Simulation summary

At the r²SCAN ΔSCF level, an O atom (neighbours Zn at 1.84 Å (which has 4 O), In at 2.01 Å (5 O), In at 2.06 Å (5 O); 2.86 Å from the defect) at an O vacancy holding one H (charge +1; as H on metal; the missing O was bonded to 2 In, 1 Ga and 1 Zn; nearest metals Ga at 1.8 Å, Zn at 2.3 Å, In at 2.6 Å, In at 2.9 Å and In at 3.1 Å) in amorphous In-Ga-Zn oxide (In:Ga:Zn = 3:1:1) (remark: not checked against measurements; a learned potential made the glass; without the cell's charged background, about 0.2 eV higher per unit of positive charge) shows a ΔEB(O 1s) with respect to the pristine-film O average of -0.10 eV.
According to LAK on r²SCAN geometries, a Ga atom (with a share of the trapped electrons; neighbours O at 1.93, 1.94 and 1.96 Å; nearest metal Ga at 2.58 Å; 3.93 Å from the defect) at interstitial H (charge -1; as a hydroxyl; nearest metals Ga at 2.5 Å, Zn at 2.5 Å, Zn at 2.5 Å, Ga at 3.0 Å and Ga at 3.0 Å) in a-GaZnO (Ga:Zn = 2:1) (remark: such values missed their lab check; a learned potential made the glass; metals trap two of the electrons; includes a lasting rearrangement of the glass) has a ⁷¹Ga C_Q of -29.2 MHz and a quadrupole asymmetry parameter η of 0.30.
At the r²SCAN on HSE06 geometries level, a Zn–S defect pair (ZnSi–SSi) in Si (charge +1, spin 1/2, about Cs symmetry, nucleus: Si with 4 Si at 2.35 to 2.36 Å, 3.81 Å from the atom with the most spin, mean of 2 alike, the higher in isotropic coupling's size of 2 such) (remark: probably depends on the cell's size; the isotropic part lacks core polarization) shows a ²⁹Si isotropic hf coupling (Axx + Ayy + Azz)/3 of -7.10 MHz and a ²⁹Si anisotropic HFCC A_aniso (A∥ = A_iso + 2A_aniso) of -2.77 MHz.
According to HSE06 ΔSCF on r²SCAN+rVV10 geometries, a C atom (bonded to H and 2 N; C-N 1.33 Å) of intact adsorbed 1,2,4-triazole on hydroxylated (001) surface of anatase TiO2 with 4.7 terminal OH groups per nm² (surface coverage 0.78 nm⁻²) (remark: the real surface's full reconstruction is left out) has a C 1s core-level binding energy (CLBE, from the surface's pre-adsorption vacuum level, aligned to one measured peak) of 292.54 eV.
At the optB88-vdW//rev-vdW-DF2 level, AlCl3 adsorbed on Al/Sc-terminated Al3Sc(111) precovered with 2.5 Me-amd per nm² (2.03 nm² cell, Me-amd: N,N'-dimethylacetamidinate) (remark: the same calculation in rev-vdW-DF2 missed its lab check on clean surfaces; the layer rearranges into a higher form than its reference, and a lower one may exist) shows a chemisorption or physisorption energy (negative if bound) of -1.96 eV.
According to ωB97X-D3(BJ), an intermediate in the gas-phase protonolysis reaction SiHCl(NH2)2 + NH3 → SiH(NH2)3 + HCl (on the singlet surface, old H-N bond retained and new Si-N bond formed, other reacting bonds absent) has a length of the Si–Cl bond that is cleaved in the reaction of 3.22 Å, a Si–Cl Mayer BO (bond cleaved in the reaction) of 0.12, a length of the H–N bond that is cleaved in the reaction of 1.10 Å, a H–N Mayer BO (bond cleaved in the reaction) of 0.73, a distance between the Si and N atoms that become bonded in the reaction of 1.85 Å and a Si-N MBO (bond formed on reaction) of 0.83.
At the HSE06 level, an O vacancy with 2 N in place of 2 O beside it near the interface of monoclinic HfO2(001) on amorphous SiO2 (0.7 Å from interface 1, on the monoclinic HfO2 side) (remark: one site in one model; a metastable level; this method missed its lab check) shows an ε(+1/0) − E_VBM (monoclinic HfO2) of 2.05 eV.
According to harmonic transition-state theory on r²SCAN+rVV10//rev-vdW-DF2, the dissociation of adsorbed Ir(acac) into Ir* and acac* on Ir(100) (acac: acetylacetonate) (remark: the same calculation in rev-vdW-DF2 missed its lab check on barriers; no saddle was found on the path) has a 200 °C forward rate constant, log10(k/s⁻¹) of 4.4, a 300 °C forward rate constant, log10(k/s⁻¹) of 6.2, a 400 °C forward rate constant, log10(k/s⁻¹) of 7.4 and a log10 kb (s⁻¹ per site, unit coverages) at 300 °C of 7.4.
At the r²SCAN level, a H–B defect pair (H_{i}–B_{In}) in indium phosphide InP (charge -1, C3v symmetry, local vibrational mode: the 6th highest of 7 found about its light atoms, in a phonon gap) (remark: the defect has a further local mode, which wasn't calculated) shows a mode KE fraction on one P at 2.07 Å from defect B (max. of 3 values) of 0.26, a mode KE fraction on one P at 2.07 Å from defect B (2nd highest of 3 values) of 0.18, a 3rd largest fractional contribution to the mode kinetic energy among the 3 P neighbors 2.07 Å away from the B of the defect of 0.17 and a proportion of the vibrational mode's kinetic energy localised on the boron of the defect of 0.12.
According to r²SCAN + Landauer transport, the Rh(111)/Nb(110)/Rh(111) heterostructure (fcc/bcc/fcc, 4 atomic planes of Nb) (stack listed bottom to top, 11:9:11 surface unit cells, maximum strain 0.4%, twist between close-packed rows of successive crystals 5° then 5°, leads aligned) (remark: this method missed its lab check on sharp joins of pure metals; an idealized interface; it has moments that may be an artifact) has an ASR (area-specific resistance) of 1.42 fΩ m², an average reflection probability R of 75.7 % and an area-normalized Landauer conductance of 0.5345 ×10¹⁵ S/m².
At the r²SCAN level, a vacancy–B defect pair (VSi–BGe) in zinc-blende Si0.5Ge0.5 (F-43m) (an ordered alloy, charge -1, C3v symmetry, local vibrational mode: the 2nd highest of 3, in a phonon gap) (remark: its lab check passed, but had no case like this; the ground state's spin is unsure; a nearby empty level may soften the modes too much; another spin is lower in r2SCAN) shows an ω_harm of 284 cm⁻¹, a vibrational wavenumber in the harmonic approximation using a cell with 64 sites and a single k point of 285 cm⁻¹ and a harmonic vibrational frequency with the defect's ¹¹B replaced by ¹⁰B of 289 cm⁻¹.
According to r²SCAN+rVV10, the band of the antisymmetric Si-O stretch of O bonded to C and Si (mixed with the O-C stretch of CH3 bonded to O; one mode per cell) at the reacting site after the step O-H* + SiPh(OMe)3 → O-SiPh(OMe)2* + MeOH on (101)-oriented alpha-cristobalite SiO2 with 4.9 Q3 Si-OH surface sites per nm² (A_cell = 1.6 nm²) (remark: the product may have lower forms) has an average interatomic distance in the bonds that stretch of 1.639 Å, a longitudinal interatomic force constant (Cartesian IFC) of the bond of 23.8 eV/Å² and a proportion of the band due to the named motion of 59 %.
At the HSE06 ΔSCF on r²SCAN+rVV10 geometries level, an Al atom (bonded to 3 Cl, and to O of the surface) of intact adsorbed AlCl3 on monoclinic HfO2(001) hydroxylated to 7.6 bridged OH groups/nm² (surface coverage 0.95 nm⁻²) (remark: not checked against measurements; at best metastable, as a reacted form is lower) shows an Al 2p3/2 binding energy shift relative to Al bonded to 3 Cl in gas-phase AlCl3 of -2.71 eV.
According to HSE06, Mg on Hf's site next to Si on Hf's site in HfZrO4 (Pc) (polar orthorhombic phase, Hf and Zr in alternate (001) planes, charge -1, spin 1/2, about C1 symmetry, nucleus: Hf with 7 O at 2.08 to 2.22 Å, 3.51 Å from the atom with the most spin) (remark: this charge is never the stable one) has a Voronoi spin population of the atom of -0.002 electrons and a d-projected spin magnetization within the atom's PAW sphere of -0.001 electrons.
According to harmonic transition-state theory on optB88-vdW//rev-vdW-DF2, the reaction MoCp2Cl2* + SiH3* → MoCp2Cl* + SiH3Cl* on Mo(110) (remark: the same calculation in rev-vdW-DF2 missed its lab check on barriers; an adsorbate's ring lies on the surface, and has nearly left its metal; the barrier may be far too high, as the path may not begin at the reactant's lowest pose; only an estimate, as no saddle converged) has a log10 kb (s⁻¹ per site, unit coverages) at 300 °C of -20.2.
At the r²SCAN+rVV10 level, the etch step COF2(g) → COF (on 1 N) + F (on 1 Si) (COF2 breaking its C-F bond) on clean β-Si3N4(10-10) surface (1.32 nm² slab model) (remark: so low a frequency is only rough) shows a lower limit of the transition-state imaginary vibrational frequency of 183 cm⁻¹.
At the transition-state theory on rev-vdW-DF2//r²SCAN+rVV10 level, the reaction PH3(g) + Cl* → PH2* + HCl(g) (exchange with a surface group; the two bonds swap partners) at a surface Ge atom on Cl-covered Ge(001)-2×1 (2.56 nm² cell) (remark: not checked against measurements) shows a log10 of the gas-surface reaction rate in s⁻¹ per free site at a reactant gas pressure of 1 Torr and 300 °C of -1.1, a log10 of the gas-surface reaction rate in s⁻¹ per free site at a reactant gas pressure of 1 Torr and 400 °C of -0.6 and a log10 of the gas-surface reaction rate in s⁻¹ per free site at a reactant gas pressure of 1 Torr and 500 °C of -0.2.
According to r²SCAN, an O atom (bonded to 2 Ga and 1 Zn; 3.69 Å from the defect) at interstitial H (charge -1; as a hydroxyl; nearest metals Ga at 2.3 Å, Ga at 2.5 Å, Ga at 2.5 Å, Zn at 3.0 Å and Zn at 3.5 Å) in amorphous Ga-Zn oxide (Ga:Zn = 1:2) (remark: such values missed their lab check; a learned potential made the glass; metals trap two of the electrons, and in HSE06 such forms are almost never as stable as charge +1) has a ¹⁷O quadrupole coupling constant (C_Q) of 5.86 MHz and a quadrupole asymmetry parameter η of 0.27.
According to binary-encounter-Bethe (BEB) theory on G0W0 levels//ωB97X-D3(BJ), gaseous Ru(C2H4)(CO)3 (name: tricarbonyl(ethylene)ruthenium) (remark: not checked against measurements) has a σ_max (total electron-impact ionization) of 20.9 Å² and a position of the maximum in the electron ionisation cross-section of 82 eV.
According to harmonic transition-state theory on RPBE//rev-vdW-DF2, the CH3CH2I* → CH2CH2I* + H* step on the (0001) facet of Ru precovered with 1.3 DMBD per nm² (1.59 nm² cell, dmbd: 2,3-dimethylbutadiene) (remark: may be too fast, as any rise to the separated fragments isn't counted; a reactant or product has no intact minimum; further bonds break past the saddle) has a 200 °C forward rate constant, log10(k/s⁻¹) of 11.7, a 300 °C forward rate constant, log10(k/s⁻¹) of 11.9 and a 400 °C forward rate constant, log10(k/s⁻¹) of 12.1.
At the ωB97X-D3(BJ) level, an intermediate of the gas-phase ligand exchange TaCp(CO)4 + AlCl3 → TaCl(CO)4 + AlCpCl2 (spin singlet, original and newly formed bonds coexisting) shows a length of the Ta–C bond that is cleaved in the reaction of 2.70 Å, a Ta–C Mayer BO (bond cleaved in the reaction) of 0.48, a length of the Al–Cl bond that is cleaved in the reaction of 2.19 Å, an Al–Cl Mayer BO (bond cleaved in the reaction) of 0.88, a distance between the Ta and Cl atoms that become bonded in the reaction of 2.60 Å and a Ta-Cl MBO (bond formed on reaction) of 0.41.
At the RPBE//r²SCAN+rVV10 level, the reaction HF(g) → F(surface) + 1/2 H2(g) on initially bare Au(100), after adsorbing 23.8 F per nm² (1.34 nm² cell) (remark: r2SCAN+rVV10 missed its lab check; a rebuilt layer, which a real surface needn't reach) shows an avg. reaction energy, zero to current coverage of 1.35 eV.
At the ωB97X-D3(BJ) level, the metathesis reaction SnH3Cl + SiH4 → SnH4 + SiH3Cl in the gas phase shows an entropy of activation at 298 K and 1 bar (singlet pathway, from separated reactants) of -122.1 J/(mol K) and a vibrational zero-point component of Δ‡H on the singlet PES referenced to the separated reactants of 5.3 kJ mol⁻¹.
According to optB86b-vdW, 5-layer AbACaCAcACaCAcA MoS2 (stacking written from the bottom layer up, anion sites capitalized) (remark: not checked against measurements; this method probably binds layers somewhat too strongly) has an interlayer binding energy per interface of 25.31 meV/Å^2.
According to CCSD(T)//ωB97X-D3(BJ), the gas-phase protolysis Ta(CH3)3Cl2 + HCl → Ta(CH3)2Cl3 + CH4 (remark: the same calculation in ωB97M-V missed its lab check on activation energies; its basis overbinds saddles with such heavy atoms, so the barrier is probably too low) has an enthalpic barrier at 298 K from infinitely separated reactants along the singlet reaction path of 29.1 kJ mol⁻¹.
According to r²SCAN, cleavage through a sheet of Si on Al sites in the (10-10) plane of AlN (P63mc) (wurtzite structure, 1.62 Si per nm² or 1 per 4 primitive cells of the plane, neutral cell, cut between atomic planes 1.79 Å apart, with Al and N outermost on both sides, with Si in the crystal before cleaving) has a Si Bader charge of 3.02 e, a shortest Si-N interatomic distance of 1.78 Å and an expansion perpendicular to the sheet of -0.01 Å.
At the HISS level, an As DB (AsGaIn back-bonded) near Al2O3/In0.5Ga0.5As(001) with As termination (1.4 Å into the In0.5Ga0.5As from interface 2, the lower As-terminated (001) face of In0.5Ga0.5As against Al2O3, total charge 0, reaction: among the atoms of As-Cl + H2O, a step that breaks As-Cl, Al-O, Al-O and O-H and forms As-O, O-H, O-Al, Al-Cl and Al-O) (remark: one path at one site in one model; a more direct path may be much lower; an end point may not be fully relaxed; more than one step, with one saddle converged; not checked against measurements) shows an E(TS) w.r.t. isolated passivated site (q = 0) + gas-phase H2O of 1.32 eV.
At the LC-ωPBE-D3(BJ)/SMD//B3LYP-D4 level, the cleavage of the In–O bond of [In(OH)3-OSi(OH)3]⁻ (a cluster model for indium silicate) by HF2⁻ in water (1 M etchant, 3 more waters treated explicitly, bond from the metal to the incoming group forms first) (remark: this method missed its lab check; continuum solvation is poor at so high a charge; the metal has fewer neighbors than in many solids, so may react far more easily than its film; the metal may hold too few waters; ωB97M-V's barriers on metals are below measured ones; forms with a further bridge, which can be much lower, were left out) shows a ΔG‡ at 25 °C (maximum rise in G from the reactants or any prior minimum) of 18.9 kJ mol⁻¹ and a log10 of the Eyring rate constant per bond (s⁻¹) at 25 °C and 1 M etchant of 9.5.
At the LAK ΔSCF on r²SCAN geometries level, an O atom (neighbours Zn at 1.98 Å (which has 5 O), Zn at 2.03 Å (4 O), In at 2.18 Å (6 O), In at 2.25 Å (6 O)) in amorphous indium gallium zinc oxide with an atomic ratio of In:Ga:Zn = 5:1:6 (quenched, defect-free, sample ID 7) (remark: not checked against measurements; a learned potential made the glass) shows a ΔEB(O 1s) with respect to the pristine-film O average of -0.07 eV.
According to RPBE-D3//r²SCAN+rVV10, H2O2/hydroxylated bixbyite In2O3(111), bridging OH density 3.4 nm⁻² (adsorbed as the whole molecule, 0.56 per square nanometre) (remark: not checked against measurements) has an E_slab+ads − E_slab − E_ads,free of -1.12 eV.
According to RPBE on r²SCAN geometries, the tellurium recoil atom in Sb2Te3 (tetradymite structure, recoil atom with 3 Sb bonds, 140-atom supercell at 0 K, r2SCAN+rVV10 equilibrium lattice, kicked along [-0.48 1 -0.52 -0.01], 46° off the nearest bond, line of flight 0.2 Å from the Te atom 4.3 Å ahead, one trajectory, recoil energy 14.3 eV) (remark: not checked against measurements) has an E_stored (relaxed defect configuration) of 3.27 eV.
According to rev-vdW-DF2, Si3H8 adsorbed at Co/Si-terminated CoSi(100) with 0.6 nm⁻² of pre-adsorbed iPr-dad (1.56 nm² cell, iPr-dad: 1,4-diisopropyl-1,4-diazabutadiene) (remark: this method missed its lab check on clean surfaces; an adsorbate has partly split; an adsorbed state may be short-lived; it may split as it lands) has a chemisorption or physisorption energy (negative if bound) of -3.52 eV.